CaMgZnIn (F-43m) by r2SCAN -> Bader volume averaged over Ca sites 14.2 Å³, Bader volume averaged over Mg sites 8.1 Å³, Bader volume averaged over Zn sites 29.2 Å³, Bader volume averaged over In sites 39.2 Å³
orthorhombic SrLaMg10 intermetallic (Pmmm) by r2SCAN -> interband imaginary permittivity ε″ at 3 eV 7.1, interband imaginary permittivity ε″ at 5 eV 1.7
tetragonal YAgIn3 intermetallic (I4mm) by r2SCAN (remark: metallic, and in good metals electrons carry most of the heat) -> B/G 2.46, longitudinal sound velocity 3.80 km/s, transverse speed of sound 1.95 km/s, average sound speed v_avg 2.19 km/s, ΘD 225 K, glass limit of κ_lat 0.51 W/m-K
triclinic LiFeV(P2O7)2 (P1) by r²SCAN+U -> iron 3d occupation number per atom 5.6, occupied Fe 3d band center relative to the valence band maximum -6.13 eV, vanadium 3d occupation number per atom 2.9, occupied V 3d band center relative to the valence band maximum -3.47 eV, phosphorus 3p occupation number per atom 1.1, occupied P 3p band center relative to the valence band maximum -5.94 eV
orthorhombic potassium copper arsenide (K2CuAs) (Cmcm) by r²SCAN+rVV10 -> magnitude of e²qQ/h at the Cu site 47.1 MHz, maximum copper nuclear quadrupole resonance (NQR) frequency 23.6 MHz, Vzz(As) 1.21 ×10²¹ V/m², EFG asymmetry parameter η at the As site 0.61, magnitude of e²qQ/h at the As site 9.06 MHz, maximum arsenic nuclear quadrupole resonance (NQR) frequency 4.80 MHz
hexagonal barium gallium silicide (Ba5Ga5Si) (P-6m2) by r2SCAN (remark: metallic, and in good metals electrons carry most of the heat) -> B/G 1.64, longitudinal sound velocity 3.36 km/s, transverse speed of sound 1.95 km/s, average sound speed v_avg 2.16 km/s, ΘD 207 K, glass limit of κ_lat 0.42 W/m-K
triclinic C4H18N2O9P2 (P-1) by r²SCAN+rVV10 -> energy above the ground-state hull 83 meV/atom, cohesive energy of the solid 4.23 eV atom⁻¹, theoretical density 1.73 g/cc
tetragonal yttrium iridium zinc carbide (Y2IrZnC) (P4/mmm) by r2SCAN -> interband imaginary permittivity ε″ at 3 eV 13, interband imaginary permittivity ε″ at 5 eV 5.0